First-principles data

* GaAs in F4̄3m, No. 216, Zn_Ga at the (111) intrinsic stacking fault, charge state -1: r2SCAN (VASP) (remark: not checked against measurements; uncertain by about 0.005 eV from the potential step across the fault) dopant segregation energy at the site closest to the fault plane, taken from the side of the polar fault with the lower dopant energy, negative values meaning segregation is favored 0.014 eV, dopant segregation energy at the most favorable site near the fault, taken from the side of the polar fault with the lower dopant energy, negative values meaning segregation is favored 0.002 eV
* BP in F4̄3m, No. 216, In substituting for B at the (111) coherent twin boundary, twinned by rotation, not reflection, net charge 0: r2SCAN (VASP) (remark: not checked against measurements) segregation energy at the site closest to the fault plane (negative = bound) -0.192 eV, change in the fault energy per 1% of sites (of the B sites, estimated for a dilute random solution) -0.6 mJ/m²
* Ru in P6₃/mmc, No. 194, Mn substituting for Ru at the (101̄1) coherent twin boundary: RPBE on r2SCAN geometries (remark: not checked against measurements) E_seg at the tighter in-plane site of the fault, negative for binding -0.236 eV
* Zr in P6₃/mmc, No. 194, tellurium on a zirconium site at an I2-type (0001) stacking fault: DFT (r2SCAN) (remark: not checked against measurements) segregation energy at the site closest to the fault plane (negative = bound) -0.544 eV